{"compound": "Mo(110), with half a layer of O in threefold hollows (2×1)", "system": "surface Mo atom (bonded to O and 10 Mo, and to Cl of the adsorbate; 1.1 Å below the adsorbate-free surface's top heavy atom; one of 4 alike) beside reacted TaCl5 (split into Cl4Ta (on Mo and O) and Cl (on Mo)), coverage 0.89 per nm²", "method": "r2SCAN on r2SCAN+rVV10 geometries", "remark": "other products may be lower", "Bader charge of Mo (ground state) [e]": 0.51, "Bader charge of Mo (with the core hole, counting its charge) [e]": 0.07, "range of the initial-state Mo 3d5/2 shifts over the like atoms (highest less lowest) [eV]": 0.21}
{"compound": "the aqueous cleavage of the Ti-O bond of TiF3-OTi(OH)3 (a cluster model of TiO2) by HCl", "system": "3 further explicit waters, etchant at 1 mol/L, its parts already together, a path on which the metal first binds the new group", "method": "PBE0-D3(BJ)/SMD//B3LYP-D4", "remark": "this method missed its lab check; the metal has fewer neighbors than in many solids, so may react far more easily than its film; the metal may hold too few waters; ωB97M-V's barriers on metals are below measured ones; forms with a further bridge, which can be much lower, were left out", "Gibbs energy barrier at 25 °C (largest rise from the reactants or any minimum reached first) [kJ/mol]": 55.2, "log10 of the Eyring rate per bond in s⁻¹ (25 °C, 1 mol/L of preassociated etchant)": 3.1}
{"compound": "InGaZnO4 with an amorphous structure", "system": "In atom (with a share of the trapped electrons; neighbours O at 2.12, 2.16, 2.29 and 2.34 Å; nearest metal In at 2.75 Å; 3.36 Å from the defect) at interstitial H (charge -1; as a hydroxyl; nearest metals Zn at 2.4 Å, Ga at 2.4 Å, Zn at 2.5 Å, In at 2.7 Å and In at 2.8 Å)", "method": "DFT-r2SCAN", "remark": "not checked against measurements; a learned potential made the glass; metals trap two of the electrons, and in HSE06 such forms are almost never as stable as charge +1; without the cell's charged background, about 0.2 eV higher per unit of positive charge; with the core hole its sign may differ", "initial-state In 1s binding-energy shift (relative to its element's mean in the defect-free film) [eV]": 0.11, "initial-state In 1s binding-energy shift (relative to the same atom without the defect) [eV]": 0.29}
{"compound": "amorphous In-Ga-Zn oxide (In:Ga:Zn = 2:1:1)", "system": "defect-free, quenched sample 2", "method": "r2SCAN ΔSCF", "remark": "such values missed their lab check; a learned potential made the glass", "change in the mean binding-energy difference O 1s less In 3d (relative to crystalline In2O3) [eV]": 0.03, "change in the mean binding-energy difference O 1s less Ga 2p (relative to crystalline β-Ga2O3) [eV]": -0.30, "change in the mean binding-energy difference O 1s less Zn 2p (relative to crystalline ZnO) [eV]": -0.44}
{"compound": "B3-type AlN with cation-site occupancies of 8.33% Mg and 4.17% Ta", "system": "cell and ions relaxed to zero stress, single Al42Mg4Ta2N48 SQS cell", "method": "r2SCAN+rVV10", "remark": "not checked against measurements", "lattice constant a [Å]": 4.413}
{"compound": "the reaction CH3C(C)NH2* → CH2C(C)NH2* + H* on Co(0001)", "method": "harmonic transition-state theory on rev-vdW-DF2", "remark": "this method missed its lab check on barriers; the program warned about an electronic state", "log10 of the forward rate constant in s⁻¹ (200 °C)": 3.2, "log10 of the forward rate constant in s⁻¹ (300 °C)": 4.9, "log10 of the forward rate constant in s⁻¹ (400 °C)": 6.1, "log10 of the backward rate constant in s⁻¹ (300 °C, per site at unit coverages)": 4.3}
{"compound": "3-hexyne adsorbed on amorphous Si2N2O with 1.7 NH2, 3.4 OH and 3.4 NH per nm²", "system": "coverage 0.85 per nm², intact", "method": "r2SCAN+rVV10", "remark": "one small patch, and a learned potential made the glass; the surface is metastable, as it has a lower form", "shortest nonbonded distance from adsorbate C to surface H [Å]": 2.28}
{"compound": "5 Ru atoms clustered on an α-cristobalite SiO2(101) surface having 4.9 single surface hydroxyls (one OH per Si) per nm²", "system": "most stable structure located, not reacted with the substrate", "method": "rev-vdW-DF2", "remark": "the same calculation in r2SCAN+rVV10 missed its lab check; may include a change of the surface itself; rests on an intact structure that is metastable against reacting with the surface; a cluster changed between flat and heaped in this method", "binding energy per atom against isolated adatoms (positive if bound) [eV]": 3.05, "energy to detach one atom as an isolated adatom [eV]": 4.12, "energy per atom relative to the bulk metal [eV]": 3.24, "binding energy per atom against free atoms (positive if bound) [eV]": 3.92, "energy to split into adsorbed clusters of 3 and 2 atoms [eV]": 5.40}
{"compound": "regular N atom near the interface of nitrided SiO2 on the polar faces of 4H-SiC", "system": "1.1 Å into the amorphous SiO2 from interface 1, the Si face, (0001), of 4H-SiC against nitrided SiO2, total charge +1, reaction: H in a bond of the channel → H on the interface's N", "method": "r2SCAN + transition-state theory with a kT/h prefactor", "remark": "one path at one site in one model; not checked against measurements", "log10 of the zero-point-corrected forward rate per second (at 125 °C)": 8.4, "log10 of the zero-point-corrected forward rate per second (at 400 °C)": 10.5}
{"compound": "process NbS2(g) + e⁻ → NbS(g) + S⁺(g) + 2e⁻", "method": "B2GP-PLYP-D3(BJ)//ωB97X-D3(BJ)", "remark": "not checked against measurements", "thermochemical threshold energy at 0 K [eV]": 15.46}
{"compound": "gas-phase dissociative ionization e⁻ + SiMe(OSiH3) → Si(OSiH3)⁺ + CH3 + 2 e⁻", "method": "B2GP-PLYP-D3(BJ)//ωB97X-D3(BJ)", "remark": "not checked against measurements", "thermochemical threshold energy at 0 K [eV]": 9.25}
{"compound": "H-covered Ge(001)-2×1", "system": "reaction SiH4(g) + H* → SiH3* + H2(g) (exchange with a surface group; the molecule's Si atom gives one of its own H atoms to the leaving group, and takes the surface's) at a surface Ge atom, 2.56 nm² cell", "method": "r2SCAN+rVV10", "lower bound on the transition state's imaginary frequency [cm-1]": 1055}
{"compound": "interstitial H near the interface of pseudomorphic Si0.5Ge0.5 on Si(001)", "system": "8.1 Å into the Si0.5Ge0.5 from interface 1, bonded to 1 Ge + 1 Si at charge +1, bonded to 1 Si at charge -1", "method": "DFT-HSE06", "remark": "one site in one model", "net spin moment (charge state 0) [μB]": 1, "length of the H atom's shortest bond, to Si (charge state 0) [Å]": 1.593, "intrinsic atomic orbital (IAO) charge of the H atom (charge state 0) [e]": -0.09, "largest Hirshfeld spin of one atom, on Ge (charge state 0) [μB]": 0.20}
{"compound": "YRh2Ge2", "space_group": "I4/mmm", "system": "r2SCAN structure", "method": "DFT-r2SCAN", "mean Fermi velocity [×10⁵ m/s]": 5.66}
{"compound": "gaseous RuO3F", "system": "name: fluorotrioxoruthenium", "method": "binary-encounter-Bethe (BEB) theory on Hartree-Fock orbitals with an ωB97M-V threshold", "remark": "not checked against measurements; its ionization threshold is unsure; Hartree-Fock's electronic state may differ from DFT's", "total electron-impact ionization cross section at 100 eV [Å²]": 7.92, "total electron-impact ionization cross section at 200 eV [Å²]": 7.27, "total electron-impact ionization cross section at 500 eV [Å²]": 4.79, "total electron-impact ionization cross section at 1000 eV [Å²]": 3.05}
{"compound": "aqueous conversion of [Fe(C6H4O2)(H2O)4] (octahedral, quintet, ligand bound by 2 phenolic O) to [Fe(C6H5O2)(OH)(H2O)2] (trigonal bipyramidal, quintet, ligand bound by 1 phenolic O and 1 phenolic OH, protonated at coordinated phenolic O)", "system": "balanced by liquid water; ligand, in any protonation state: catecholate", "method": "r2SCAN-D4/SMD//B3LYP-D4 with no outer waters", "remark": "not checked against measurements", "standard Gibbs energy change at 25 °C [kJ/mol]": 10.9}
{"compound": "4H-SiC", "space_group": "P63mc", "system": "P on Si's site next to interstitial C, 4H polytype, charge +1, Cs symmetry, local vibrational mode: the 3rd highest of 4, an asymmetric Si-C-Si stretch", "method": "PBEsol at r2SCAN's lattice", "remark": "the ground state's spin is unsure; may lie within the host's longitudinal optical band", "harmonic wavenumber [cm-1]": 976}
{"compound": "In2O3 with an amorphous structure", "system": "In atom (bonded to 5 O; 3.33 Å from the defect) at interstitial H (charge -1; as H on metal; nearest metals In at 1.8 Å, In at 1.9 Å, In at 3.2 Å, In at 3.3 Å and In at 3.4 Å)", "method": "DFT-r2SCAN", "remark": "such values missed their lab check, which had only other elements; a learned potential made the glass; usually not the lowest form at this charge; includes a lasting rearrangement of the glass; the sign means little, as η is near 1", "quadrupole coupling C_Q of ¹¹⁵In [MHz]": 90, "field-gradient asymmetry η": 0.95}
{"compound": "gaseous Ru(cod)⁺", "system": "doublet, cation of: (1,5-cyclooctadiene)ruthenium", "method": "ωB97X-D3(BJ)", "Hirshfeld charge on the Ru atom [e]": 0.64, "Hirshfeld charge on the 1,5-cyclooctadiene ligand [e]": 0.36, "Hirshfeld spin population on the Ru atom": 0.99, "Hirshfeld spin population on the 1,5-cyclooctadiene ligand": 0.01}
{"compound": "GaN (wurtzite), Sc content 8.33% of cation sites", "system": "cell and ions relaxed to zero stress, single Ga44Sc4N48 SQS cell", "method": "HSE06 on r2SCAN+rVV10 geometries", "remark": "this method missed its lab check", "calculated band gap (counting any defect levels) [eV]": 3.43}
{"compound": "gaseous Ru(PhEt)(chd)", "system": "10 Pa in 100 Pa of N2, PhEt: ethylbenzene, chd: 1,3-cyclohexadiene", "method": "unimolecular rate theory on CCSD(T)//PBE0-D3(BJ)", "remark": "the same calculation in ωB97M-V missed its lab check on main-group rates; faster routes may be missing", "log10 of an upper bound on the total one-step unimolecular decomposition rate in s⁻¹ (100 °C)": -27.2, "log10 of an upper bound on the total one-step unimolecular decomposition rate in s⁻¹ (200 °C)": -17.2, "log10 of an upper bound on the total one-step unimolecular decomposition rate in s⁻¹ (300 °C)": -10.7, "log10 of an upper bound on the total one-step unimolecular decomposition rate in s⁻¹ (400 °C)": -6.1, "temperature at which an upper bound on the total one-step unimolecular decomposition rate reaches 0.01 s⁻¹ [°C]": 525}
{"compound": "gas-phase dissociation Ru(allyl)I(CO)⁻ → RuI(CO)⁻ + allyl", "method": "ωB97M-V//ωB97X-D3(BJ)", "remark": "not checked against measurements", "dissociation energy at 0 K [eV]": 2.58}
{"compound": "tetragonal (P42/nmc) Hf0.5Zr0.5O2 with Y on 6.25% of the cation sites and Ta on 6.25% of the cation sites", "system": "stress-free, one quasi-random Hf14Zr14Y2Ta2O64 cell", "method": "r2SCAN+rVV10", "effective coordination number of Ta": 4.9, "mean bond length of Ta [Å]": 1.957, "effective coordination number of O": 3.2, "mean bond length of O [Å]": 2.137}
{"compound": "antipolar o-Hf0.5Zr0.5O2 (Pbca) with 6.25% La cation substitution compensated by 1.56% vacancies on the O sublattice", "system": "-3% biaxial strain relative to the polar phase's (111) plane, lowest-energy orientation for this phase, one Hf15Zr15La2O63 SQS cell", "method": "HSE06 on r2SCAN+rVV10 geometries", "remark": "not checked against measurements", "highest filled level relative to the polar Pca21 film's (aligned at the anions) [eV]": 0.03, "lowest empty level relative to the polar Pca21 film's (aligned at the anions) [eV]": -0.25}
{"compound": "Mg interstitial in a-Ti37Al27C36", "system": "relaxed from the largest voids, site-averaged", "method": "PBEsol on r2SCAN geometries", "remark": "not checked against measurements; a learned potential made the glass", "solution energy (against bulk Mg) [eV]": 0.62}
{"compound": "gamma2′-AuCd", "system": "r2SCAN-relaxed structure, b < a < c", "method": "r2SCAN + Boltzmann transport with a constant relaxation time", "remark": "this method missed its lab check on Hall coefficients for a constant mean free path; the mean Hall coefficient's sign depends on the scattering that is assumed", "ordinary weak-field Hall coefficient at 295 K (negative if electron-like) (field along a) [×10⁻¹⁰ m³/C]": 0.046, "ordinary weak-field Hall coefficient at 295 K (negative if electron-like) (field along b) [×10⁻¹⁰ m³/C]": -0.423, "ordinary weak-field Hall coefficient at 295 K (negative if electron-like) (field along c) [×10⁻¹⁰ m³/C]": 0.018, "ordinary weak-field Hall coefficient at 295 K (negative if electron-like) (averaged over directions) [×10⁻¹⁰ m³/C]": -0.120}
{"compound": "SiH3OH on W(110)", "method": "r2SCAN+rVV10//rev-vdW-DF2", "remark": "the same calculation in rev-vdW-DF2 missed its lab check; some starts fell apart, so it may be short-lived", "adsorption energy (negative if bound) [eV]": -3.33, "formation energy (against H2O(g), SiH4(g) and H2(g)) [eV]": -4.01}
{"compound": "hydroxylated m-HfO2(-111) with terminal and bridging OH coverages of 2.3 and 2.3 nm⁻²", "system": "C atom (in C6H17HfN2; bonded to 3 H and C; one of 2 alike) of the adsorbed product of the step O-Hf(NEtMe)3* → O-HfH(NEtMe)2* + MeN=CHMe (earlier: Hf(NEtMe)4 binds at O-H and loses NEtMe as HNEtMe), 0.76 nm⁻² coverage", "method": "HSE06 ΔSCF on r2SCAN+rVV10 geometries", "remark": "its lab check passed, but had no case like this; the product may have lower forms", "core-level C 1s binding energy (from the vacuum level of the adsorbate-free surface, calibrated to one measured line) [eV]": 290.01}
{"compound": "CH2ICHO adsorbed on Ru(0001)", "method": "detailed balance with unit sticking on optB88-vdW//rev-vdW-DF2", "remark": "the same calculation in rev-vdW-DF2 missed its lab check on binding energies; some starts fell apart, so it may be short-lived", "log10 of the desorption rate constant in s⁻¹ (200 °C)": -3.1, "log10 of the desorption rate constant in s⁻¹ (300 °C)": 0.6, "log10 of the desorption rate constant in s⁻¹ (400 °C)": 3.2}
{"compound": "ordered Hf0.5Zr0.5O2", "space_group": "Pc", "system": "substitutional Ti on the Hf site (TiHf), polar orthorhombic phase, Hf and Zr in alternate (001) planes, charge -2, spin 1, about C1 symmetry, nucleus: O with 1 Zr at 2.03 Å, 1 Hf at 2.06 Å and 1 Ti at 2.15 Å, 2.15 Å from the atom with the most spin", "method": "DFT-HSE06", "isotropic ¹⁷O hyperfine coupling a [MHz]": 3.59, "axial ¹⁷O hyperfine coupling b (A∥ = a + 2b) [MHz]": 0.26, "quadrupole coupling eQVzz/h of ¹⁷O [MHz]": 1.10, "field-gradient asymmetry η": 0.88, "net spin on the atom (in its Voronoi cell) [electrons]": 0.031, "net s spin on the atom (in its PAW sphere) [electrons]": -0.001}
{"compound": "single V atom on freestanding 1T-SnS2 monolayer with one S vacancy in the top S layer", "method": "rev-vdW-DF2 on r2SCAN+rVV10 geometries", "remark": "not checked against measurements; a trap on the path costs more to leave; from below, a trap on the path costs more to leave; assumes that the spin changes freely", "barrier to pass through the sheet from where it lands (from above) [eV]": 1.18, "barrier to pass through the sheet from where it lands (from below) [eV]": 1.56}
{"compound": "dicobalt hexacarbonyl tert-butylacetylene adsorbed on β-Si3N4(0001) with 6.0 OH and 6.0 NH per nm²", "system": "associative (non-dissociative) adsorption at 0.67 nm⁻²", "method": "r2SCAN+rVV10", "remark": "the surface is metastable, as it has a lower form", "net Bader charge on the adsorbate [e]": 0.00, "vacuum level shift on adsorption [eV]": -0.05}